formula & case & functional & remark & restoring force on the departing fragment at 20.8 fs [eV/Å] & restoring force on the departing fragment at 43.3 fs [eV/Å] & restoring force on the departing fragment at 71.8 fs [eV/Å] & restoring force on the departing fragment at 103.3 fs [eV/Å] & restoring force on the departing fragment at 140.8 fs [eV/Å] & restoring force on the departing fragment at 184.3 fs [eV/Å] \\
\hline
rearranged form of amorphous HfO2 with F, then modified (added HF: 1.7 per nm²) & recoil ejection of HfF5 from the surface, kick along the outward normal to the group HfF5 as a whole with ligands that it shared with its neighbours, which has 1 Hf-O and 4 F-Hf bonds to the surface and whose Hf lies 1.84 Å below the highest atom, 1.19 nm² cell at 0 K, one trajectory after a recoil of 10.25 eV, the departing fragment being the kicked atoms with any ligands that hung on them, less any that have broken away & r²SCAN molecular dynamics & may be off, as the trajectory didn't conserve energy well; a learned potential made the glass & 6.07 & 4.66 & 1.02 & 3.35 & -1.39 & 1.52 \\